DFT results

AgRh2Ir3Sb4Se8 in P-3
functional: r2SCAN+rVV10
bulk modulus B_0: 126 GPa

Ta2SiO6 in P42/mnm, #136
functional: r2SCAN
bulk modulus B_0: 291 GPa

Zn(NH2)Cl in I4mm, #107
functional: r2SCAN
bulk modulus B_0: 14 GPa

TiNbRe2 in Fm-3m
functional: r2SCAN
bulk modulus B_0: 262 GPa

InGaS2 in P2/m, #10
functional: r2SCAN+rVV10
bulk modulus B_0: 30 GPa

orthorhombic germanium monosulfide in Pnma, #62
functional: r2SCAN+rVV10
bulk modulus B_0: 38 GPa
experimental value: bulk modulus 40.7 GPa (alpha-SnS type)

KBeP3O9 in P212121, #19
functional: r2SCAN+rVV10
bulk modulus B_0: 38 GPa

Pb2ZnMoO6 in Imm2, #44
functional: r2SCAN+U
bulk modulus B_0: 61 GPa

Li2ThS3 in C2/m, #12
functional: r2SCAN
bulk modulus B_0: 40 GPa

ReIrBe2 in Fm-3m, #225
functional: r2SCAN
bulk modulus B_0: 220 GPa

Mg3Zn9As8 in I212121, #24
functional: r2SCAN+rVV10
bulk modulus B_0: 64 GPa

CsNaSn2Sb2 in R-3m, #166
functional: r2SCAN+rVV10
bulk modulus B_0: 26 GPa

Li6Mg2SnSe6 in R-3
functional: r2SCAN
bulk modulus B_0: 45 GPa

NaSr2Y2AsS4 in C2/m, #12
functional: r2SCAN
bulk modulus B_0: 56 GPa

NaAg3NiPdO6 in R3c, #161
functional: r2SCAN
bulk modulus B_0: 136 GPa

MgCd3Sb2As6 in P1, #1
functional: r2SCAN+rVV10
bulk modulus B_0: 42 GPa

TlPbAl3SiO8 in Pc, #7
functional: r2SCAN
bulk modulus B_0: 71 GPa

MgCoAlO4 in Imma
functional: r2SCAN+U
bulk modulus B_0: 207 GPa

AgNiCoO4 in P2/m
functional: r2SCAN
bulk modulus B_0: 106 GPa

Bi2Mg4O9 in P-3c1
functional: r2SCAN
bulk modulus B_0: 141 GPa

TlHg2Cl5 in P21/m, #11
functional: r2SCAN+rVV10
bulk modulus B_0: 18 GPa

TaNiGa in Pnma, #62
functional: r2SCAN
bulk modulus B_0: 205 GPa

BaNi2F6 in P-31m
functional: r2SCAN+U
bulk modulus B_0: 72 GPa

GeNb9O9Br20F in Cm, #8
functional: r2SCAN
bulk modulus B_0: 18 GPa